compound; system; theory; remark; infrared intensity (per cell, field normal to the surface) [km/mol]
amorphous SiO2 surface carrying 4.1 × 10¹⁴ OH/cm²; "band of the torsion of OH bonded to Si (mixed with the motion of the slab's own bonds; skeletal bend at Si bonded to four O; one mode per cell) at the reacting site before the step O-H* + (O)2Hf(C5H5)(NMe2)* → (O)3Hf(C5H5)* + HNMe2 (earlier: HfCp(NMe2)3 binds at O-H and loses NMe2 as HNMe2, then the grafted group loses NMe2 as HNMe2 to another O-H), supercell cross-section 1.5 nm²"; r²SCAN+rVV10; "not checked against measurements; one small patch, and a learned potential made the glass; less sure, as it couples to atoms that were held"; 3.3